Q: What does LDA give for Mg6TiO8 (space group Fm-3m) (+1.5% uniaxial strain along [001], other dimensions held) (remark: without LO-TO splitting)?
A: The highest zone-center phonon frequency is 663 cm⁻¹.

Task: estimate the PBEsol result for thortveitite-type Lu2Si2O7 (biaxial ε∥ = -1.5%, (100) plane) (remark: without LO-TO splitting).
Answer: highest zone-center phonon frequency 1074 cm⁻¹

Task: estimate the PET-OMAD-S (machine-learned potential) result for monoclinic La2Ag2O5 (space group C2/m) (external pressure of 4 GPa) (remark: without LO-TO splitting).
Answer: highest zone-center phonon frequency 538 cm⁻¹

Task: estimate the PBEsol result for cubic Sr2GaNbO6 (space group Fm-3m) (remark: without LO-TO splitting).
Answer: highest zone-center phonon frequency 841 cm⁻¹

Q: What does r2SCAN give for cubic LiZrRhPb (space group F-43m) (remark: without LO-TO splitting)?
A: The highest zone-center phonon frequency is 362 cm⁻¹.

Task: estimate the r2SCAN result for trigonal SrCdO2 (space group P3121) (remark: without LO-TO splitting).
Answer: highest zone-center phonon frequency 538 cm⁻¹

Task: estimate the r2SCAN result for trigonal Pt2SiGe3 (space group P3m1) (remark: without LO-TO splitting).
Answer: highest zone-center phonon frequency 409 cm⁻¹

Q: What does r2SCAN give for tetragonal MgRh2Al (space group P4/mmm) (remark: without LO-TO splitting)?
A: The highest zone-center phonon frequency is 357 cm⁻¹.